With r2SCAN+rVV10, we obtain for AuScTe2 (P-421m) (remark: without LO-TO splitting) a highest-frequency Γ mode without LO–TO splitting of 216 cm^-1.
With HSE06 + spin-orbit coupling, we obtain for p-type carriers in LaScMoO6 (P312) a Seebeck coefficient at 900 K and a carrier concentration of 1e+18 cm⁻³ of 843 μV/K, a Seebeck coefficient at 900 K and a carrier concentration of 1e+19 cm⁻³ of 645 μV/K, a Seebeck coefficient at 900 K and a carrier concentration of 1e+20 cm⁻³ of 446 μV/K and a Seebeck coefficient at 900 K and a carrier concentration of 1e+21 cm⁻³ of 252 μV/K.